Simulation summary

[HSE06 hybrid DFT] HoCuGe [P63/mmc], electrons: thermoelectric power at 600 K and a carrier density of 1e+18 cm⁻³ = -23 uV/K, thermoelectric power at 600 K and a carrier density of 1e+19 cm⁻³ = -23 uV/K, thermoelectric power at 600 K and a carrier density of 1e+20 cm⁻³ = -23 uV/K, thermoelectric power at 600 K and a carrier density of 1e+21 cm⁻³ = -25 uV/K